Computed values

Compound	Space group	Method	Theoretical E<sub>g</sub> [eV]
Pb3SSeTe	P3m1	hybrid DFT (HSE06)	0.82